Calculated properties

ωB97M-V/SMD//B3LYP-D4 with no outer waters run on aqueous [Cr(C2H5O7P2)(H2O)4], octahedral, quartet, ligand bound by 2 phosphoryl O, protonated at alcohol O and phosphoryl O; ligand, in any protonation state: 1-hydroxyethane-1,1-diphosphonate finished: Cr charge in Knizia's intrinsic atomic orbital scheme = 1.54 e, intrinsic atomic orbital charge on the 1-hydroxyethane-1,1-diphosphonate ligand = -2.10 e, mean IAO charge of the aqua ligands = 0.14 e, highest IAO charge on any H atom = 0.446 e, electron spin population at the chromium centre = 2.91
ωB97M-V/SMD//B3LYP-D4 with no outer waters run on [CrO2(C3H3O4)(OH)] in aqueous solution, tetrahedral, singlet, ligand bound by 1 carboxyl O, protonated at carboxyl O; ligand, in any protonation state: malonate finished: Cr charge in Knizia's intrinsic atomic orbital scheme = 1.49 e, IAO charge on the malonate ligand = -0.43 e, average IAO charge per oxo ligand = -0.41 e, sum of IAO atomic charges over the OH ligand = -0.24 e, highest IAO charge on any H atom = 0.443 e
ωB97M-V/SMD//B3LYP-D4 with no outer waters run on monoanion [Cr(C6H5O7)(OH)(H2O)2]⁻ in water solution, octahedral, quartet, ligand bound by 1 alcohol O and 2 carboxyl O, protonated at carboxyl O; ligand, in any protonation state: citrate finished: Cr charge in Knizia's intrinsic atomic orbital scheme = 1.48 e, q_IAO(cit) = -2.15 e, sum of IAO atomic charges over the OH ligand = -0.63 e, mean IAO charge of the aqua ligands = 0.15 e, highest IAO charge on any H atom = 0.438 e, electron spin population at the chromium centre = 2.90
ωB97M-V/SMD//B3LYP-D4 with no outer waters run on aqueous [Cr(C3H2O4)(OH)(H2O)3], octahedral, quartet, ligand bound by 2 carboxyl O; ligand, in any protonation state: malonate finished: Cr charge in Knizia's intrinsic atomic orbital scheme = 1.51 e, IAO charge on the malonate ligand = -1.40 e, mean IAO charge of the aqua ligands = 0.16 e, sum of IAO atomic charges over the OH ligand = -0.58 e, highest IAO charge on any H atom = 0.442 e, electron spin population at the chromium centre = 2.90